{"compound": "rutile TiO₂", "space_group": "P4₂/mnm", "method": "DFT-HSE06", "net magnetization [μB/atom]": 0.0}
{"compound": "orthorhombic RaPb₂F₆ (radium lead fluoride)", "space_group": "Immm", "method": "r2SCAN+rVV10", "net magnetization [μB/atom]": 0.0}
{"compound": "AgSbP2S6", "space_group": "P21", "method": "r2SCAN+rVV10", "net magnetization [μB/atom]": 0.0}
{"compound": "Zr6RuSb2", "space_group": "P-6", "method": "DFT-r2SCAN", "net magnetization [μB/atom]": 0.0}
{"compound": "RbCl3", "space_group": "Pnnm", "method": "r2SCAN+rVV10", "net magnetization [μB/atom]": 0.0}
{"compound": "monoclinic Ba-Ca-Mg-Bi compound BaCaMg₄Bi₄", "space_group": "P2/m", "method": "r2SCAN+rVV10", "net magnetization [μB/atom]": 0.0}
{"compound": "K3AsO3", "space_group": "P213", "method": "DFT-r2SCAN", "net magnetization [μB/atom]": 0.0}
{"compound": "trigonal LiCuThI₆ (lithium copper thorium iodide)", "space_group": "P3", "method": "vdW-DF-cx", "net magnetization [μB/atom]": 0.0}
{"compound": "tetragonal AcNi₂Sb₂ (actinium nickel antimonide)", "space_group": "P4/nmm", "method": "DFT-r2SCAN", "net magnetization [μB/atom]": 0.0}
{"compound": "tetragonal CsClF₂", "space_group": "P4/mmm", "method": "DFT-r2SCAN", "net magnetization [μB/atom]": 0.0}
{"compound": "fergusonite LuNbO4", "space_group": "C2/c", "method": "DFT-r2SCAN", "net magnetization [μB/atom]": 0.0}
{"compound": "CaPt2Be2", "space_group": "I4/mmm", "method": "DFT-r2SCAN", "net magnetization [μB/atom]": 0.0}
{"compound": "cubic Y₄Sb₃ (yttrium antimonide)", "space_group": "I4̄3d", "method": "DFT-r2SCAN", "net magnetization [μB/atom]": 0.4}
{"compound": "MgPb2H", "space_group": "P-3m1", "method": "DFT-r2SCAN", "net magnetization [μB/atom]": 0.0}
{"compound": "tetragonal Ba-Cd-Pb compound BaCdPb₃", "space_group": "I4mm", "method": "DFT-r2SCAN", "net magnetization [μB/atom]": 0.0}
{"compound": "monoclinic PrN₂ (praseodymium nitride)", "space_group": "C2/c", "method": "DFT-r2SCAN", "remark": "4f moments left out", "net magnetization [μB/atom]": 0.0}